| Crystal | Space group | Functional | Result |
|---|---|---|---|
| TiNi5Sb | P4/mmm | r2SCAN | minimum Ni–Ni interatomic distance 2.52 Å; minimum Ti–Ni interatomic distance 2.52 Å; minimum Ni–Sb interatomic distance 2.57 Å |
| La₆PaO₁₂ | R3̄ | r2SCAN | N_5d(E_F) of La in states/(eV·La atom) 0.035; N_4f(E_F) of La in states/(eV·La atom) 0.082; N_6d(E_F) of Pa in states/(eV·Pa atom) 0.008; N_5f(E_F) of Pa in states/(eV·Pa atom) 0.10; N_2p(E_F) of O in states/(eV·O atom) 0.74 |